formula, symmetry, system, theory, result
cubic NbRh2Al, #225, -, r²SCAN, density of states within about 0.2 eV of the Fermi energy 1.216 states/eV per atom; average band velocity magnitude at EF 2.190 10⁵ m/s
UNi4Zn, F-43m, +2.4% biaxial strain in the (001) plane, LDA+SOC, density of states within about 0.2 eV of the Fermi energy 1.262 states/eV per atom; E_strained − E_unstrained 10.85 meV per atom; half-trace of the in-plane stress tensor (compression negative) 5.455 GPa
cubic HfPdCuIn, #216, -, LDA, density of states within about 0.2 eV of the Fermi energy 0.359 states/eV per atom; average band velocity magnitude at EF 5.358 10⁵ m/s
monoclinic Ta2W3Ni, #5, at 8 GPa, vdW-DF3-opt1, density of states within about 0.2 eV of the Fermi energy 0.905 states/eV per atom